First-principles data

monoclinic lead orthogermanate (No. 14)
functional: SevenNet-0 (machine-learned potential)
B0: 31 GPa

trigonal TlMgSbBr₆ (No. 162)
functional: PBEsol
remark: doubtful: it relaxed to a cell whose proportions differ from the given one's by over 8%
B0: 9 GPa

tetragonal HfVAg (No. 129)
functional: PBEsol
B0: 145 GPa

trigonal Lu₃C₂ (No. 164)
functional: r2SCAN
B0: 62 GPa